compound & symmetry & theory & result \\
\hline
trigonal In2Sn7 & P-31m, No. 162 & DFT-r2SCAN & avg. Bader vol. (In) 25.8 Å^3; avg. Bader vol. (Sn) 27.6 Å^3 \\
V12CrSn3 & Pmmm & DFT-r2SCAN & avg. Bader vol. (V) 12.8 Å^3; avg. Bader vol. (Cr) 15.5 Å^3; avg. Bader vol. (Sn) 22.1 Å^3 \\
rhombohedral Ag6TcF12 & R-3, No. 148 & DFT-r2SCAN & avg. Bader vol. (Ag) 18.4 Å^3; avg. Bader vol. (Tc) 10.4 Å^3; avg. Bader vol. (F) 13.7 Å^3 \\
monoclinic Ag2Cu2AsO6 & C2/m, No. 12 & r2SCAN+U & avg. Bader vol. (Ag) 18.4 Å^3; avg. Bader vol. (Cu) 9.0 Å^3; avg. Bader vol. (As) 6.0 Å^3; avg. Bader vol. (O) 11.8 Å^3 \\
monoclinic K3Sr2UTe6 & C2/m, No. 12 & r2SCAN+rVV10 & avg. Bader vol. (K) 22.8 Å^3; avg. Bader vol. (Sr) 20.6 Å^3; avg. Bader vol. (U) 22.2 Å^3; avg. Bader vol. (Te) 53.6 Å^3 \\
tetragonal Mg2ZrAu3 & P4/mmm, No. 123 & DFT-r2SCAN & avg. Bader vol. (Mg) 5.7 Å^3; avg. Bader vol. (Zr) 14.6 Å^3; avg. Bader vol. (Au) 27.9 Å^3 \\
Ca2LaZn4Si4 & Immm & DFT-r2SCAN & avg. Bader vol. (Ca) 14.2 Å^3; avg. Bader vol. (La) 22.4 Å^3; avg. Bader vol. (Zn) 18.2 Å^3; avg. Bader vol. (Si) 23.9 Å^3 \\
monoclinic Ba2U3S8 & C2/m, No. 12 & r2SCAN+rVV10 & avg. Bader vol. (Ba) 29.1 Å^3; avg. Bader vol. (U) 19.9 Å^3; avg. Bader vol. (S) 34.4 Å^3 \\
SrGe2O5 & C2/c & DFT-r2SCAN & avg. Bader vol. (Sr) 15.6 Å^3; avg. Bader vol. (Ge) 7.0 Å^3; avg. Bader vol. (O) 13.3 Å^3 \\
rhombohedral Y4Ir2Zn & R-3m, No. 166 & DFT-r2SCAN & avg. Bader vol. (Y) 16.6 Å^3; avg. Bader vol. (Ir) 37.0 Å^3; avg. Bader vol. (Zn) 20.9 Å^3 \\
tetragonal Y2MnInC & P4/mmm, No. 123 & DFT-r2SCAN & avg. Bader vol. (Y) 16.1 Å^3; avg. Bader vol. (Mn) 17.1 Å^3; avg. Bader vol. (In) 35.4 Å^3; avg. Bader vol. (C) 16.4 Å^3 \\
rhombohedral YCu8Ag3 & R3m, No. 160 & DFT-r2SCAN & avg. Bader vol. (Y) 14.1 Å^3; avg. Bader vol. (Cu) 13.0 Å^3; avg. Bader vol. (Ag) 17.6 Å^3 \\
trigonal Bi2In4S9 & P-3c1, No. 165 & DFT-r2SCAN & avg. Bader vol. (Bi) 22.2 Å^3; avg. Bader vol. (In) 15.9 Å^3; avg. Bader vol. (S) 28.1 Å^3 \\
orthorhombic La3RhAu & Cmcm, No. 63 & DFT-r2SCAN & avg. Bader vol. (La) 27.1 Å^3; avg. Bader vol. (Rh) 31.2 Å^3; avg. Bader vol. (Au) 37.9 Å^3 \\
C3H5N5O & P21/c & r2SCAN+rVV10 & avg. Bader vol. (C) 5.0 Å^3; avg. Bader vol. (H) 2.5 Å^3; avg. Bader vol. (O) 16.0 Å^3; avg. Bader vol. (N) 16.2 Å^3 \\
monoclinic CaYAu6 & C2/m, No. 12 & DFT-r2SCAN & avg. Bader vol. (Ca) 12.0 Å^3; avg. Bader vol. (Y) 13.8 Å^3; avg. Bader vol. (Au) 22.2 Å^3 \\
tetragonal MgGa8 & I4/mmm, No. 139 & DFT-r2SCAN & avg. Bader vol. (Mg) 6.5 Å^3; avg. Bader vol. (Ga) 19.3 Å^3 \\
monoclinic C15H16N2O2 & P21, No. 4 & r2SCAN+rVV10 & avg. Bader vol. (C) 9.6 Å^3; avg. Bader vol. (H) 6.3 Å^3; avg. Bader vol. (O) 16.4 Å^3; avg. Bader vol. (N) 13.1 Å^3 \\
trigonal TlAsTeO6 & P312, No. 149 & DFT-r2SCAN & avg. Bader vol. (Tl) 32.2 Å^3; avg. Bader vol. (As) 6.1 Å^3; avg. Bader vol. (Te) 8.9 Å^3; avg. Bader vol. (O) 14.8 Å^3 \\
tetragonal Tl2V5O13 & I4mm, No. 107 & r2SCAN+U & avg. Bader vol. (Tl) 29.0 Å^3; avg. Bader vol. (V) 7.7 Å^3; avg. Bader vol. (O) 16.8 Å^3 \\
tetragonal ordered HgSn0.5Si0.5As2 & I-4, No. 82 & r2SCAN+rVV10 & avg. Bader vol. (Hg) 27.4 Å^3; avg. Bader vol. (Sn) 24.8 Å^3; avg. Bader vol. (Si) 14.1 Å^3; avg. Bader vol. (As) 28.3 Å^3 \\
monoclinic VOF3 & Cm, No. 8 & r2SCAN+rVV10 & avg. Bader vol. (V) 6.5 Å^3; avg. Bader vol. (O) 14.0 Å^3; avg. Bader vol. (F) 13.4 Å^3 \\
orthorhombic Ca4Pt3Au & Pmm2, No. 25 & DFT-r2SCAN & avg. Bader vol. (Ca) 13.9 Å^3; avg. Bader vol. (Pt) 32.9 Å^3; avg. Bader vol. (Au) 32.3 Å^3 \\
orthorhombic Sc2Zn3Ge3 & Pmmm, No. 47 & DFT-r2SCAN & avg. Bader vol. (Sc) 11.0 Å^3; avg. Bader vol. (Zn) 16.1 Å^3; avg. Bader vol. (Ge) 21.0 Å^3 \\